Simulation summary

tetragonal CaTiO$_3$, -1% uniaxial strain along [110] | r2SCAN | strain energy per atom: 1.154 meV atom⁻¹ | uniaxial stress (tension positive): -3.032 GPa
WAs$_2$ (space group I4/mmm) | PBE+D3(BJ) | average volume per atom: 17.4 Å³ per atom
ordered ZnSn$_{0.25}$Ge$_{0.25}$Si$_{0.5}$N$_2$ (space group P1), -3% biaxial strain in the (001) plane | PET-OMat-S (machine-learned potential) | strain energy per atom: 21.51 meV atom⁻¹ | average in-plane stress (tensile positive): -9.917 GPa
ordered Nb$_{0.8}$Ta$_{0.2}$N (space group P-6m2), +2% uniaxial strain along [0001], other dimensions held | PBEsol | mean nearest-neighbour (NN) spacing: 2.232 angstrom | distance from nitrogen to the closest atom in its first coordination shell: 2.230 angstrom | maximum distance from N to its first-shell neighbors: 2.241 angstrom